Simulation summary

| formula | symmetry | theory | remark | mixing enthalpy with respect to Pm-3m Cu4N and Pm-3m Mn4N [meV per atom] |
|---|---|---|---|---|
| Cu3 Mn1 N1 | No. 221 | DFT (LDA) | doubtful: it includes the strain energy of another functional's geometry | 267.9 |